| compound | system | method | remark | result |
|---|---|---|---|---|
| a-In-Zn-O (cation ratio In:Zn = 1:3) | Zn atom (bonded to 4 O at 1.92 to 2.01 Å), defect-free, quenched sample 3 | HSE06 on r²SCAN geometries | such values missed their lab check; a learned potential made the glass; the sign means little, as η is near 1 | ⁶⁷Zn C_Q 14.1 MHz |
| InGaZnO4 (amorphous) | Zn atom (bonded to 5 O; to 4 O without the defect; 3.93 Å from the defect) at interstitial H (charge -1; as a hydroxyl; nearest metals Ga at 2.2 Å, Zn at 2.3 Å, Ga at 2.7 Å, Ga at 2.7 Å and In at 3.0 Å) | HSE06 on r²SCAN geometries | such values missed their lab check; a learned potential made the glass; metals trap two of the electrons, and in HSE06 such forms are almost never as stable as charge +1 | ⁶⁷Zn C_Q 27.7 MHz |
| amorphous In-Ga-Zn oxide (In:Ga:Zn = 2:1:1) | Zn atom (neighbours O at 1.94, 2.04 and 2.06 Å; H at 1.65 Å; nearest metal Zn at 2.82 Å; 1.65 Å from the defect) at an O vacancy holding one H (charge +1; as H on metal; the missing O was bonded to 2 In and 2 Zn; nearest metals Zn at 1.8 Å, Zn at 2.0 Å, In at 2.3 Å, In at 2.6 Å and Ga at 3.4 Å) | HSE06 on r²SCAN geometries | such values missed their lab check; a learned potential made the glass | ⁶⁷Zn C_Q -16.3 MHz; η (EFG) 0.65 |
| amorphous oxide with a metal composition of In:Ga:Zn = 1:3:6 | Zn atom (bonded to 5 O at 1.92 to 2.47 Å), defect-free, quenched sample 4 | LAK on r²SCAN geometries | such values missed their lab check; a learned potential made the glass | ⁶⁷Zn C_Q -19.6 MHz |